When Al(NH3)Br3 (R3m) is calculated with rev-vdW-DF2, the net moment is 0.00 μB per atom.
When monoclinic La3CuO6 (No. 10) is calculated with AMSET without the carriers' screening of phonons (r²SCAN's bands fitted to HSE06's, with spin-orbit coupling), the mobility of holes at 600 K by AMSET is 1 cm²/(V s), the peak power factor with holes at 600 K by AMSET is 2.3 μW/(cm K²), the Seebeck coefficient with 10¹⁹ holes per cm³ at 600 K by AMSET is 508 μV/K, the peak figure of merit with holes at 600 K for an assumed lattice is 0.12, the mobility of holes at 600 K by AMSET along the second-best axis is 1 cm²/(V s) and the rate at which polar phonons scatter holes in the pure crystal at 600 K is 569.4 per ps.
When CaFe2O4-type BaGd2O4 is calculated with r²SCAN (remark: without LO-TO splitting), the top optical phonon is 562 cm⁻¹.
When Si16BC14N (P-42m) is calculated with r²SCAN, the net moment is 0.00 μB per atom.
We ran r²SCAN on orthorhombic SrCa3Al3Si5 (No. 25) and found that its shear modulus is 42 GPa and its Young's modulus is 103 GPa.
We ran r²SCAN+U on NiSb2O6 (P42/mnm) and found that its bulk modulus is 202 GPa.
We ran r²SCAN on tetragonal TiTaPt4Zn2 (No. 123) (remark: the magnetic order is undecided) and found that its net moment is 0.09 μB per atom.
We ran r²SCAN on a monoclinic Li2Ni19Si6O32(001) slab (No. 12) and found that its ionization potential is 3.04 eV.
When tetragonal In2PS (No. 123) (spin-orbit: if heavy) is calculated with phonons alone in r²SCAN, at 300 K, the phonon-limited resistivity at 300 K is 13.66 μΩ cm and the mean free path of electrons at 300 K in r2SCAN, with any correction for spin-orbit coupling is 12.3 nm.
When a monoclinic calcium metavanadate(001) slab (No. 12) is calculated with r²SCAN, the ionization potential is 8.87 eV.
We ran MPB, on r²SCAN with the gap of HSE06 on LiZnSi3N5 (P21) and found that its shortest wavelength at which a waveguide's dispersion is anomalous is 531 nm.
When cubic niobium(II) oxide (No. 221) is calculated with isotropic Eliashberg theory in r²SCAN, the superconducting temperature by isotropic Eliashberg theory is 2.4 K. When it is measured, the superconducting temperature is 1.25 K (NaCl structure).